Calculated properties

According to rev-vdW-DF2, the reaction Ti(N(CH3)2)2Cl2* + H* → Ti(N(CH3)2)2Cl* + HCl* on Si-terminated C54-TiSi2(111) precovered with 13.9 H per nm² (1.36 nm² of surface per periodic cell) (remark: this method missed its lab check on clean surfaces' barriers; the surface itself rearranges; the barrier may be too high, as the path starts above the reactants' lowest state; the layer rearranges into a higher form than its reference, and a lower one may exist; may include a further rebuilding of the surface) has an activation barrier from the separately adsorbed reactants of 2.23 eV.

At the rev-vdW-DF2 level, the reaction Ru(dmpd)2* + O* → Ru(CH3C(CH)CHC(CH2)CH3)(dmpd)* + OH* on Ru(0001) precovered with 7.5 O per nm² (1.59 nm² cell, dmpd: 2,4-dimethylpentadienyl) (remark: this method missed its lab check on clean surfaces' barriers) shows an activation barrier from the separately adsorbed reactants of 1.08 eV.